Crystal & Case & Method & Remark & Zirconium 3d binding-energy shift relative to the mean line inside defect-free orthorhombic Hf0.5Zr0.5O2 [eV] & Initial-state component of the Zr 3d BE shift with respect to the mean line in undefected orthorhombic Hf0.5Zr0.5O2 [eV] & Final-state contribution to the Zr 3d core-level shift relative to the average line inside defect-free orthorhombic Hf0.5Zr0.5O2 [eV] \\
\hline
o-Hf0.5Zr0.5O2(100) on a-SiO2 & Zr atom (bonded to 2 H at 1.89 to 1.91 Å and 6 O at 2.06 to 2.42 Å; bonded to the added H; 1.5 Å into the orthorhombic Hf0.5Zr0.5O2 from the interface) at an O vacancy with added 2 H (charge 0; 0.9 Å into the orthorhombic Hf0.5Zr0.5O2 from the interface) in a stack & PBEsol ΔSCF on HSE06 geometries & atoms' shifts narrowly missed their lab check; one small model of the interface; the alloy is an ordered stand-in & -0.50 & -0.33 & -0.17 \\